CsSnH in Ama2, #40 (shear strain of +2.25% between the [010] and [100] directions) was studied in evGW@r2SCAN, where its computed band-gap energy equals 1.7 eV. Within HSE06, In3PAsSb in Cm is found to have a computed band-gap energy of 0.4 eV. Within LDA, GeSiO3 in R-3, #148 (remark: doubtful: it relaxed to a cell whose proportions differ from the given one's by over 8%) is found to have a lowest zone-center optical phonon frequency (negative if imaginary) of 152.6 cm^-1. InGaN2 in R3m, #160 was studied in LDA, where its volume equals 13 Å³ per atom.